Simulation summary

the reaction Ru(CO)5* → Ru(CO)4* + CO* on Ru(0001) precovered with 7.5 H per nm² (1.59 nm² cell) was studied in harmonic transition-state theory on r2SCAN+rVV10//rev-vdW-DF2 (remark: the same calculation in rev-vdW-DF2 missed its lab check on clean surfaces' barriers; may be too fast, as any rise to the separated fragments isn't counted), where its log10 of the reactive uptake coefficient at 300 °C, excluding site blocking by the layer equals 0.0. Within r2SCAN+rVV10, the reaction CoCp(CO)2 → Co(C5H5)(CO)* + CO* (dissociative adsorption) on bare Au(111) (1.16 nm² cell) (remark: not checked against measurements) is found to have an energy of adsorption before reaction, with negative values for bound states of -1.11 eV and a ΔE_rxn from the separated reactants to the product of -0.63 eV.